DFT results

Compound	Space group	Case	Theory	Remark	Result
CuGeF6	P-1	-	LDA+U	-	largest spin moment on one atom 0.820 μB
chromium(IV) oxide	Fm-3m, cubic	lattice parameters set to WO2 values	r2SCAN	-	largest spin moment on one atom 2.293 μB
orthorhombic CuGeO3	Pmma	-	LDA	not the ground state	largest spin moment on one atom 0.346 μB
CoSn2I6	C2/m, monoclinic	-	HSE06	-	largest spin moment on one atom 2.673 μB
MgMoF6	R-3	-	HSE06	-	largest spin moment on one atom 1.287 μB
InMnVF6	P312, trigonal	-	r2SCAN	-	largest spin moment on one atom 4.415 μB
MnPd2PtO6	Cmmm, orthorhombic	(001) plane strained biaxially by +0.75%	HSE06	-	largest spin moment on one atom 4.454 μB; energy relative to the unstrained cell 1.631 meV/atom; mean in-plane stress, positive in tension 3.109 GPa
NiZrF6	Fm-3m	-0.75% biaxial strain in the (001) plane	r2SCAN	-	largest spin moment on one atom 1.779 μB; energy relative to the unstrained cell 1.419 meV/atom; mean in-plane stress, positive in tension -1.938 GPa